Crystal; Symmetry; System; Functional; Remark; ²⁹Si isotropic hyperfine coupling constant [MHz]; Axial spin-dipolar term b of the ²⁹Si A-tensor (A∥ = a_iso + 2b) [MHz]
4H-carborundum; -; W incorporated on the Si sublattice, 4H polytype, charge +1, spin 1/2, on the quasi-cubic site of Si, about Cs symmetry, nucleus: Si with 4 C at 1.88 to 1.91 Å, 3.17 Å from the atom with the most spin, mean of 2 alike; HSE06 hybrid DFT; the isotropic part lacks core polarization; -17.8; -1.12
elemental silicon-I; -; substitutional Ni impurity, charge +1, spin 1/2, about C3v symmetry, nucleus: Si with 4 Si at 2.35 to 2.37 Å, 3.92 Å from the atom with the most spin, mean of 3 alike; DD-PBE0 on HSE06 geometries; "sensitive to the k-mesh; the isotropic part lacks core polarization"; -16.2; -4.82
beta-Si3N4; P63/m; Hf on Si's site, charge -1, spin 1/2, about Cs symmetry, nucleus: Si with 4 N at 1.68 to 1.78 Å, 2.9 Å from the atom with the most spin, mean of 2 alike; DD-PBE0 on HSE06 geometries; the isotropic part lacks core polarization; 1.60; -6.45
alpha-quartz silicon(IV) oxide; -; interstitial Cu complexed with C incorporated on the Si sublattice, charge +2, spin 1/2, about C1 symmetry, nucleus: Si with 4 O at 1.59 to 1.68 Å and 1 Cu at 2.61 Å, 2.61 Å from the atom with the most spin; r2SCAN on HSE06 geometries; the isotropic part lacks core polarization; 10.5; -0.65